Formula & Space group & Theory & Remark & Bulk elastic modulus [GPa] \\
\hline
BaSeCl & Immm & SevenNet-0 (machine-learned potential) & doubtful: the cell is unstable against strain in DFT & 25 \\